compound & theory & remark & Kubo-Greenwood resistivity at 300 K [μΩ cm] \\
\hline
amorphous Zr$_{75}$Ni$_{25}$ & DFT-r2SCAN & a learned potential made the glass & 157 \\
amorphous Zr$_{66.7}$Ni$_{33.3}$ & DFT-r2SCAN & a learned potential made the glass & 168 \\